First-principles data

r²SCAN run on Ca2AgGaN (P21/m) finished: Drude plasma frequency = 3.30 eV, Fermi velocity vF (rms) = 5.34 ×10⁵ m/s, ρλ = 26.2 ×10⁻¹⁶ Ω m², lowest Drude plasma frequency = 2.19 eV, largest principal value of ωp = 4.41 eV, ρλ along the most favorable axis = 17.5 ×10⁻¹⁶ Ω m²
r²SCAN run on La₆Cu₆O₁₇ (P312, #149) finished: Drude plasma frequency = 1.88 eV, Fermi velocity vF (rms) = 3.64 ×10⁵ m/s, ρλ = 50.2 ×10⁻¹⁶ Ω m², lowest Drude plasma frequency = 0.28 eV, largest principal value of ωp = 2.30 eV, ρλ along the most favorable axis = 33.7 ×10⁻¹⁶ Ω m²
r²SCAN run on Hf₂TiZnN (P4/mmm, #123) finished: Drude plasma frequency = 3.19 eV, Fermi velocity vF (rms) = 3.56 ×10⁵ m/s, ρλ = 18.3 ×10⁻¹⁶ Ω m², lowest Drude plasma frequency = 3.05 eV, largest principal value of ωp = 3.27 eV, ρλ along the most favorable axis = 17.6 ×10⁻¹⁶ Ω m²
r²SCAN run on HfPd₂Zn₃ (P4mm, #99) finished: Drude plasma frequency = 4.85 eV, Fermi velocity vF (rms) = 5.60 ×10⁵ m/s, ρλ = 12.7 ×10⁻¹⁶ Ω m², lowest Drude plasma frequency = 3.87 eV, largest principal value of ωp = 5.27 eV, ρλ along the most favorable axis = 10.6 ×10⁻¹⁶ Ω m²
r²SCAN run on MgRu6P4 (P-6m2) finished: Drude plasma frequency = 3.32 eV, Fermi velocity vF (rms) = 3.86 ×10⁵ m/s, ρλ = 17.8 ×10⁻¹⁶ Ω m², lowest Drude plasma frequency = 2.75 eV, largest principal value of ωp = 4.23 eV, ρλ along the most favorable axis = 10.7 ×10⁻¹⁶ Ω m²
r²SCAN run on TiAuGaAl (Pmmm, #47) finished: Drude plasma frequency = 4.79 eV, Fermi velocity vF (rms) = 5.32 ×10⁵ m/s, ρλ = 12.3 ×10⁻¹⁶ Ω m², lowest Drude plasma frequency = 4.63 eV, largest principal value of ωp = 5.08 eV, ρλ along the most favorable axis = 10.7 ×10⁻¹⁶ Ω m²
r²SCAN run on Mo₂Co₃Rh₃ (Amm2, #38) finished: Drude plasma frequency = 2.52 eV, Fermi velocity vF (rms) = 2.03 ×10⁵ m/s, ρλ = 19.7 ×10⁻¹⁶ Ω m², lowest Drude plasma frequency = 2.23 eV, largest principal value of ωp = 2.96 eV, ρλ along the most favorable axis = 13.7 ×10⁻¹⁶ Ω m²
r²SCAN run on LaAu₄Al₄ (P4₂/nmc, #137) finished: Drude plasma frequency = 4.40 eV, Fermi velocity vF (rms) = 6.11 ×10⁵ m/s, ρλ = 16.4 ×10⁻¹⁶ Ω m², lowest Drude plasma frequency = 3.46 eV, largest principal value of ωp = 4.80 eV, ρλ along the most favorable axis = 13.7 ×10⁻¹⁶ Ω m²